{"formula": "SiO2", "sg": "P3121", "case": "α-quartz structure, in shear on (01-11) along [2-1-10], other stresses relaxed", "xc": "r2SCAN", "remark": "the indices depend on the axes' setting, which may be turned 180° about c from the usual one", "ε⊥ (normal to the slip plane) at shear strain γ = 1.4% [%]": 0.0, "ε⊥ (normal to the slip plane) at shear strain γ = 3.5% [%]": -0.1, "ε⊥ (normal to the slip plane) at shear strain γ = 7% [%]": -0.3, "ε⊥ (normal to the slip plane) at shear strain γ = 10.5% [%]": -0.6, "ε⊥ (normal to the slip plane) at shear strain γ = 14% [%]": -1.0, "ε⊥ (normal to the slip plane) at shear strain γ = 17.5% [%]": -1.3}
{"formula": "Si", "sg": "Fd3̄m, #227", "case": "ordered alloy formed by replacing 1 out of every 16 Si atoms with In, electrically neutral F4̄3m cell of Si₁₅In, shear loading along [112̄] on (111), fully relaxed apart from the imposed shear", "xc": "r2SCAN", "ε⊥ (normal to the slip plane) at shear strain γ = 21% [%]": -0.3, "ε⊥ (normal to the slip plane) at shear strain γ = 24.5% [%]": -0.4, "ε⊥ (normal to the slip plane) at shear strain γ = 28% [%]": -0.6, "ε⊥ (normal to the slip plane) at shear strain γ = 31.5% [%]": -0.9, "ε⊥ (normal to the slip plane) at shear strain γ = 35% [%]": -1.3, "ε⊥ (normal to the slip plane) at shear strain γ = 38.5% [%]": -1.6}